When C27H18Br2 [C2, #5] is calculated with r²SCAN with spin–orbit coupling, the valence spin splitting is 1 meV and the conduction spin splitting is 0.00 meV. We ran r²SCAN on CuLi4TeO6 [C2, #5] and found that its electron mass (along b) is 7.8 m_e and its electron mass (at 4° from a) is 20 m_e. When In2FeZr6 [P-62m, #189] is calculated with r²SCAN, the states at the Fermi level per eV per atom of its element (Zr 4d) is 0.85, the states at the Fermi level per eV per atom of its element (Fe 3d) is 0.55, the states at the Fermi level per eV per atom of its element (In 5s) is 0.023 and the states at the Fermi level per eV per atom of its element (In 5p) is 0.29. When Ru2MgP2 [I4/mmm, #139] is calculated with r²SCAN, the shear modulus is 73.7 GPa, the Young's modulus is 193 GPa, the Poisson ratio is 0.31, the density is 6.48 g/cm³, the hydrostatic bulk modulus is 171 GPa and the universal anisotropy index is 1.2.